Simulation summary

At the TASK level, substitutional nitrogen (N_O) near the interface in an amorphous Al2O3-on-InGa3Zn2O8 stack, both layers amorphous (0.7 Å into the amorphous Al2O3 from interface 1, at a site bonded to 3 Al) (remark: one site in one model; shallow levels aren't counted; includes a wider rearrangement of the stack; a more oxidized form may be more stable; a charge that is stable in HSE06 wasn't tried in r2SCAN) shows a stable charge state q at E_F = E_V (amorphous InGa3Zn2O8) of 5 e and a q at E_F = E_CBM of amorphous InGa3Zn2O8 of -1 e.